Calculated properties

tetragonal AgCuAsO4 (I-4, no. 82), lead substituting for silver, site fraction 1/4 | PBEsol | total spin magnetic moment of the cell 3 Bohr magnetons | largest local magnetic moment (spin contribution) 0.466 Bohr magnetons
AgInTe2 (I-42d), Gd substituting for Ag, 1 in 8 | r2SCAN+SOC (remark: doubtful) | total spin magnetic moment of the cell 7.879 Bohr magnetons | largest local magnetic moment (spin contribution) 6.911 Bohr magnetons | magnitude of the largest atomic orbital magnetic moment 0.059 Bohr magnetons
orthorhombic potassium metatitanate (Cmcm, no. 63), vanadium substituting for titanium, site fraction 1/6 | PBEsol | total spin magnetic moment of the cell 1 Bohr magnetons | largest local magnetic moment (spin contribution) 0.683 Bohr magnetons
Fr5HF4 (I4/m), neutral Fr vacancy (next to 4 F and 2 H), 30-atom cell | PBEsol | total spin magnetic moment of the cell 1 Bohr magnetons | largest local magnetic moment (spin contribution) 0.319 Bohr magnetons
PdF4 (I41md), Ag substituting for Pd, 1 in 8 | r²SCAN | total spin magnetic moment of the cell 1 Bohr magnetons | largest local magnetic moment (spin contribution) 0.275 Bohr magnetons
triclinic molybdenum trioxide (P1, no. 1), neutral oxygen vacancy defect (site 12 of 12), periodic cell with 32 atoms | SCAN+rVV10 (remark: doubtful) | total spin magnetic moment of the cell 0.375 Bohr magnetons | largest local magnetic moment (spin contribution) 0.109 Bohr magnetons
kagome-staircase nickel orthovanadate, ruthenium substituting for vanadium, site fraction 1/4 | r2SCAN+rVV10 | total spin magnetic moment of the cell 11 Bohr magnetons | largest local magnetic moment (spin contribution) 1.617 Bohr magnetons
cubic calcium pyrotantalate (Fd-3m, no. 227), platinum substituting for calcium, site fraction 1/8 | r²SCAN | total spin magnetic moment of the cell 1.999 Bohr magnetons | largest local magnetic moment (spin contribution) 1.356 Bohr magnetons
RhCo7 (Fm-3m), Mn substituting for Rh, 1 in 4 | PBEsol (remark: doubtful: two programs disagree under PBEsol) | total spin magnetic moment of the cell 48.76 Bohr magnetons | largest local magnetic moment (spin contribution) 2.076 Bohr magnetons
tetragonal Ag2SbAlTe4 (I-4, no. 82), zinc substituting for silver (site 2 of 2), site fraction 1/10 | revPBE0 (remark: doubtful) | total spin magnetic moment of the cell 1 Bohr magnetons
monoclinic HfTi2GeO8 (Cm, no. 8), indium substituting for titanium (5-fold site), site fraction 1/6 | PBEsol | total spin magnetic moment of the cell 1 Bohr magnetons | largest local magnetic moment (spin contribution) 0.622 Bohr magnetons
BaZnCO3F2 (P63/m), B substituting for C, 16.7% B | r2SCAN+D3(BJ) | total spin magnetic moment of the cell 1 Bohr magnetons | largest local magnetic moment (spin contribution) 0.197 Bohr magnetons